Calculated properties

rutile HfO2(001) surface (space group P4_2/mnm, #136), 4.9 Å slab by HSE06@PBE -> VBM depth below vacuum 6.05 eV
Y2C electride(11-20) surface (space group R-3m, #166), 7.1 Å slab by DFT (r2SCAN) -> mean nearest-neighbour distance 2.289 Å, film thickness measured between the outermost atomic centers 5.408 Å, minimum distance between any two atoms 2.280 Å
Al4P2AsSb (space group Cm), (010) surface, 4.1 Å film by hybrid DFT (HSE06) -> electron affinity 3.47 eV
Cd2MgSeTe2 (space group P3m1, #156) by GLLB-SC -> calculated direct gap Eg,dir 1.173 eV
Ca2Mg2HfScGe4 (space group Amm2) by DFT (PBEsol) -> mean bond length at the Sc site for 6-fold coordination 2.895 Å
FeCoSi4(11-20) surface (space group R-3m, #166), 5.7 Å slab by DFT (PBEsol) (remark: doubtful) -> work function 4.89 eV
Li3Ga2 (space group R-3m), neutral C interstitial, 35-atom cell by DFT (PBEsol) -> greatest distance moved by any host atom 0.468 Å
HfGeO4 (space group I41/a), (001) surface, 10.4 Å film by DFT-LDA -> VBM depth below vacuum 7.77 eV
ordered Hf0.5Zr0.5N (space group P-3m1, #164), Ta at the Hf position (site 1 of 2), Ta doping level: 16.7% by rev-vdW-DF2 -> DOS near EF (about ±0.4 eV) 0.326 states/eV per atom
HfNi2Si2(100) surface (space group I4/mmm, #139), 5.6 Å slab by DFT (PBEsol) (remark: doubtful: it includes the strain energy of another functional's geometry) -> surface energy 2.64 J/m^2
TaWS4 (space group Pmma), sheet, 1 layer by WC+SOC -> DOS near EF (about ±0.2 eV) 0.433 states/eV per atom
ordered Sn0.5Si0.5O2(010) surface (space group Cmmm, #65), 9.7 Å slab by DFT-LDA -> calculated band gap 1.31 eV